1. Zn<sub>2</sub>GaNO<sub>2</sub> in Cmc2<sub>1</sub>: DD-RSH-CAM calculated widest band gap in the vicinity of the Fermi level 3.602 eV, calculated occupied-unoccupied gap 3.602 eV
2. ordered W<sub>0.5</sub>Mo<sub>0.5</sub>SeTe in P-3m1: rVV10 calculated widest band gap in the vicinity of the Fermi level 0.658 eV, calculated occupied-unoccupied gap 0.658 eV
3. SeO2 in P212121, Sb substituting for Se, 1 in 8: rVV10 calculated widest band gap in the vicinity of the Fermi level 2.325 eV, calculated occupied-unoccupied gap 0.089 eV
4. KZnP in P6<sub>3</sub>/mmc, As<sub>P</sub> center, 1 in every 8 substituted: ωB97X calculated widest band gap in the vicinity of the Fermi level 5.847 eV, calculated occupied-unoccupied gap 5.847 eV